## Y-Pd-Al compound YPdAl in No. 11
r2SCAN meta-GGA results
avg. Bader charge (Y): 1.64 e
avg. Bader charge (Pd): -2.53 e
avg. Bader charge (Al): 0.88 e